Simulation summary

According to DFT-r2SCAN, tetragonal spinel Cu2GeO4 has a mean linear CTE at room temperature of 8.4 ×10⁻⁶ K⁻¹, a mean linear CTE at room temperature (full QHA) of 9.2 ×10⁻⁶ K⁻¹, a mode-averaged Grüneisen parameter ⟨γ⟩ at room temperature of 0.59, a rate of pressure rise with temperature at constant volume at room temperature of 1.7 MPa/K, a zero-point lattice expansion ΔV/V of 0.46 % of volume and a mean atomic volume V_at (T = 300 K) of 10.92 Å^3/atom.

According to DFT-r2SCAN, RuIr3O8 (space group Immm) has a mean linear CTE at room temperature of 3.6 ×10⁻⁶ K⁻¹, a mean CLTE, 300 K to 1000 K of 5.1 ×10⁻⁶ K⁻¹, a mean linear CTE at room temperature (full QHA) of 3.7 ×10⁻⁶ K⁻¹, a mode-averaged Grüneisen parameter ⟨γ⟩ at room temperature of 1.09, a rate of pressure rise with temperature at constant volume at room temperature of 3.0 MPa/K and a zero-point lattice expansion ΔV/V of 0.64 % of volume.

In the lab, GaAs (F-43m) shows a Grüneisen parameter of 0.75 (high-temperature value, thermal expansion). In the lab, GaAs (zincblende, F-43m) shows a linear thermal expansion coefficient of 5.7 10⁻⁶/K. According to DFT-r2SCAN, wurtzite GaAs (space group P63mc) has a mean linear CTE at room temperature of 6.5 ×10⁻⁶ K⁻¹, a mean CLTE, 300 K to 1000 K of 7.0 ×10⁻⁶ K⁻¹, a mean linear CTE at room temperature (full QHA) of 6.7 ×10⁻⁶ K⁻¹, a mode-averaged Grüneisen parameter ⟨γ⟩ at room temperature of 0.82, a rate of pressure rise with temperature at constant volume at room temperature of 1.4 MPa/K and a zero-point lattice expansion ΔV/V of 0.37 % of volume.

At the DFT-r2SCAN level, perovskite YGaO3 (space group Pnma) shows a mean linear CTE at room temperature of 8.2 ×10⁻⁶ K⁻¹, a mean CLTE, 300 K to 1000 K of 9.7 ×10⁻⁶ K⁻¹, a mean linear CTE at room temperature (full QHA) of 8.5 ×10⁻⁶ K⁻¹, a mode-averaged Grüneisen parameter ⟨γ⟩ at room temperature of 1.63, a rate of pressure rise with temperature at constant volume at room temperature of 4.8 MPa/K and a zero-point lattice expansion ΔV/V of 0.75 % of volume.

According to DFT-r2SCAN, Zr5AgSb3 (space group P6_3/mcm) has a mean linear CTE at room temperature of 9.8 ×10⁻⁶ K⁻¹, a mean CLTE, 300 K to 1000 K of 10.2 ×10⁻⁶ K⁻¹, a mean linear CTE at room temperature (full QHA) of 10.3 ×10⁻⁶ K⁻¹, an electronic component α_e of the coefficient of thermal expansion of 0.1 ×10⁻⁶ K⁻¹, a mode-averaged Grüneisen parameter ⟨γ⟩ at room temperature of 1.86 and a rate of pressure rise with temperature at constant volume at room temperature of 3.5 MPa/K.

According to DFT-r2SCAN, ordered TiGe0.5Si0.5 (space group P2_1/m) has a mean linear CTE at room temperature of 9.1 ×10⁻⁶ K⁻¹, a mean CLTE, 300 K to 1000 K of 10.1 ×10⁻⁶ K⁻¹, a mean linear CTE at room temperature (full QHA) of 9.4 ×10⁻⁶ K⁻¹, an electronic component α_e of the coefficient of thermal expansion of 0.1 ×10⁻⁶ K⁻¹, a mode-averaged Grüneisen parameter ⟨γ⟩ at room temperature of 1.61 and a rate of pressure rise with temperature at constant volume at room temperature of 3.8 MPa/K.

According to DFT-r2SCAN, CaAl2Si2 (space group P-3m1) has a mean linear CTE at room temperature of 10.8 ×10⁻⁶ K⁻¹, a mean CLTE, 300 K to 1000 K of 11.7 ×10⁻⁶ K⁻¹, a mean linear CTE at room temperature (full QHA) of 11.2 ×10⁻⁶ K⁻¹, a mode-averaged Grüneisen parameter ⟨γ⟩ at room temperature of 1.20, a rate of pressure rise with temperature at constant volume at room temperature of 2.1 MPa/K and a zero-point lattice expansion ΔV/V of 0.65 % of volume.

At the DFT-r2SCAN level, Rb3P6N11 (space group P4_132) shows a mean linear CTE at room temperature of 6.1 ×10⁻⁶ K⁻¹, a mean CLTE, 300 K to 1000 K of 7.4 ×10⁻⁶ K⁻¹, a mean linear CTE at room temperature (full QHA) of 6.3 ×10⁻⁶ K⁻¹, a mode-averaged Grüneisen parameter ⟨γ⟩ at room temperature of 0.72, a rate of pressure rise with temperature at constant volume at room temperature of 1.2 MPa/K and a zero-point lattice expansion ΔV/V of 0.75 % of volume.

According to r2SCAN+rVV10, 2H-tin disulfide (space group P-3m1) has a mean linear CTE at room temperature of 11.1 ×10⁻⁶ K⁻¹, a mean CLTE, 300 K to 1000 K of 11.7 ×10⁻⁶ K⁻¹, a mean linear CTE at room temperature (full QHA) of 12.2 ×10⁻⁶ K⁻¹, a mode-averaged Grüneisen parameter ⟨γ⟩ at room temperature of 0.49, a rate of pressure rise with temperature at constant volume at room temperature of 0.80 MPa/K and a zero-point lattice expansion ΔV/V of 0.45 % of volume.

According to DFT-r2SCAN, LaIrIn5 (space group P4/mmm) has a mean linear CTE at room temperature of 12.6 ×10⁻⁶ K⁻¹, a mean CLTE, 300 K to 1000 K of 12.9 ×10⁻⁶ K⁻¹, a mean linear CTE at room temperature (full QHA) of 13.6 ×10⁻⁶ K⁻¹, an electronic component α_e of the coefficient of thermal expansion of 0.1 ×10⁻⁶ K⁻¹, a mode-averaged Grüneisen parameter ⟨γ⟩ at room temperature of 1.71 and a rate of pressure rise with temperature at constant volume at room temperature of 2.9 MPa/K.

At the r2SCAN+rVV10 level, Ba2MnTe3 (space group Pnma) shows a mean linear CTE at room temperature of 15.0 ×10⁻⁶ K⁻¹, a mean CLTE, 300 K to 1000 K of 15.2 ×10⁻⁶ K⁻¹, a mean linear CTE at room temperature (full QHA) of 16.2 ×10⁻⁶ K⁻¹, a mode-averaged Grüneisen parameter ⟨γ⟩ at room temperature of 1.33, a rate of pressure rise with temperature at constant volume at room temperature of 1.5 MPa/K and a zero-point lattice expansion ΔV/V of 0.33 % of volume.

At the DFT-r2SCAN level, Co2VSi (space group Fm-3m) shows a mean linear CTE at room temperature of 8.4 ×10⁻⁶ K⁻¹, a mean CLTE, 300 K to 1000 K of 9.3 ×10⁻⁶ K⁻¹, a mean linear CTE at room temperature (full QHA) of 8.8 ×10⁻⁶ K⁻¹, a mode-averaged Grüneisen parameter ⟨γ⟩ at room temperature of 1.79, a rate of pressure rise with temperature at constant volume at room temperature of 6.0 MPa/K and a zero-point lattice expansion ΔV/V of 0.52 % of volume.

According to r2SCAN+rVV10, CdZn3Te4 (space group P-43m) has a mean linear CTE at room temperature of 7.8 ×10⁻⁶ K⁻¹, a mean CLTE, 300 K to 1000 K of 8.1 ×10⁻⁶ K⁻¹, a mean linear CTE at room temperature (full QHA) of 8.1 ×10⁻⁶ K⁻¹, a mode-averaged Grüneisen parameter ⟨γ⟩ at room temperature of 0.85, a rate of pressure rise with temperature at constant volume at room temperature of 1.1 MPa/K and a zero-point lattice expansion ΔV/V of 0.33 % of volume.

According to DFT-r2SCAN, In3GaP4 (space group P-43m) has a mean linear CTE at room temperature of 5.2 ×10⁻⁶ K⁻¹, a mean CLTE, 300 K to 1000 K of 5.9 ×10⁻⁶ K⁻¹, a mean linear CTE at room temperature (full QHA) of 5.3 ×10⁻⁶ K⁻¹, a mode-averaged Grüneisen parameter ⟨γ⟩ at room temperature of 0.72, a rate of pressure rise with temperature at constant volume at room temperature of 1.1 MPa/K and a zero-point lattice expansion ΔV/V of 0.41 % of volume.

According to DFT-r2SCAN, Nb3AsTe3 (space group P63/m) has a mean linear CTE at room temperature of 10.4 ×10⁻⁶ K⁻¹, a mean CLTE, 300 K to 1000 K of 11.0 ×10⁻⁶ K⁻¹, a mean linear CTE at room temperature (full QHA) of 11.0 ×10⁻⁶ K⁻¹, an electronic component α_e of the coefficient of thermal expansion of 0.3 ×10⁻⁶ K⁻¹, a mode-averaged Grüneisen parameter ⟨γ⟩ at room temperature of 1.32 and a rate of pressure rise with temperature at constant volume at room temperature of 2.1 MPa/K.

According to DFT-r2SCAN, BaAlGe (space group P-6m2) has a mean linear CTE at room temperature of 19.3 ×10⁻⁶ K⁻¹, a mode-averaged Grüneisen parameter ⟨γ⟩ at room temperature of 1.92, a rate of pressure rise with temperature at constant volume at room temperature of 2.7 MPa/K, a zero-point lattice expansion ΔV/V of 0.47 % of volume, a mean atomic volume V_at (T = 300 K) of 29.01 Å^3/atom and a ρ(300 K) of 4.52 g/cm^3.